Calculations on a surface W atom (bonded to 10 W, and to 2 C and Mo of the adsorbate; 0.1 Å above the adsorbate-free surface's top heavy atom) beside intact adsorbed Mo(C6H6)2 on bare W(110) (coverage 0.88 per nm²) with RPBE ΔSCF on r2SCAN+rVV10 geometries (remark: its lab check passed, but had no case like this; partly dissociated, with a bond stretched by over 18%) yield a W 4f7/2 BE (vs. E_F, one-point calibration to experiment) of 31.37 eV and a XPS chemical shift of W 4f7/2 from the substrate component of -0.03 eV.